First-principles data

Sn2SiGe3 (space group I-4m2, No. 119) by rev-vdW-DF2 → D(E) averaged from about 0.4 eV below to about 0.4 eV above EF 0.072 states/eV per atom